{"formula": "Sn7Ge7Si2", "sg": "P3m1", "case": "-3% biaxial strain in the (10-10) plane, other dimensions held", "xc": "r2SCAN", "energy relative to the unstrained cell [meV/atom]": 25.15, "mean in-plane stress, positive in tension [GPa]": -5.061}
{"formula": "NaAgBaFeV2O8", "sg": "P3m1", "case": "+2% biaxial strain in the (0001) plane", "xc": "r2SCAN", "energy relative to the unstrained cell [meV/atom]": 5.882, "mean in-plane stress, positive in tension [GPa]": 3.839}
{"formula": "SnPb3Te4", "sg": "No. 12", "case": "+1% biaxial strain in the (001) plane, other dimensions held", "xc": "PBEsol", "energy relative to the unstrained cell [meV/atom]": 2.293, "mean in-plane stress, positive in tension [GPa]": 1.107}
{"formula": "WHf4N4", "sg": "No. 87", "case": "+3.6% biaxial strain in the (100) plane, other dimensions held", "xc": "MACE-MPA-0 (machine-learned potential)", "energy relative to the unstrained cell [meV/atom]": 52.34, "mean in-plane stress, positive in tension [GPa]": 17.27}
{"formula": "Cd3Ag2Au4", "sg": "No. 12", "case": "-2.4% biaxial strain in the (010) plane", "xc": "optB88-vdW", "remark": "doubtful", "energy relative to the unstrained cell [meV/atom]": 8.492}
{"formula": "In3AgNiRh", "sg": "No. 38", "case": "+2% biaxial strain in the (001) plane", "xc": "r2SCAN", "remark": "doubtful", "energy relative to the unstrained cell [meV/atom]": 7.560}
{"formula": "Ni7Co3", "sg": "No. 38", "case": "-1% uniaxial strain along [100]", "xc": "EAM (force field)", "energy relative to the unstrained cell [meV/atom]": 0.800, "uniaxial stress, positive in tension [GPa]": -2.126}
{"formula": "Ta2FeBa3O9", "sg": "No. 164", "case": "-3% biaxial strain in the (0001) plane", "xc": "r2SCAN", "remark": "doubtful", "energy relative to the unstrained cell [meV/atom]": 25.76}